DFT results

At the r²SCAN level, G-phase Co₁₆Ta₆Ge₇ (110) shows a surface energy σ of 2.17 J/m^2.
According to r²SCAN, cubic HgNiTm₄ (111) (F-43m, #216) (no spin) has a surface energy σ of 1.16 J/m^2.